DFT results

Crystal, Space group, Case, Method, Remark, Result
CaCu4Sn2, #140, (100) facet, r2SCAN, -, adsorption energy of whole CO2 in r2SCAN -0.66 eV
Ba2PtSb2, #12, (20-1) facet, PBEsol, -, work function 3.19 eV
AsTeSe, #12, (111) facet, r2SCAN+rVV10, -, surface energy 0.26 J/m2
Sm3AlO6, #148, -, HSE06, 4f levels left out, calculated least direct gap 5.75 eV
antiperovskite Sr3SnO, #221, -, r2SCAN, -, shear modulus 40 GPa; Young's modulus 95 GPa
Sr3MgTa2O9, P-3m1, (01-11) surface, r2SCAN, -, surface energy 1.32 J/m2
Zn3Ga2Se6, #5, (20-1) facet, r2SCAN, -, surface energy 0.46 J/m2
HfTa3B4, #25, -, r2SCAN, -, energy of formation -0.86 eV/atom